First-principles data

r2SCAN predicts that Ce2N2S in P-3m1 has a density ρ of 6.35 g/cm³ and an E_coh per atom of 6.06 eV/atom. r2SCAN+rVV10 gives Ba₂TaS₄ in I4/mmm a density ρ of 5.39 g/cm³ and a DOS at EF of 0.46 per eV per atom.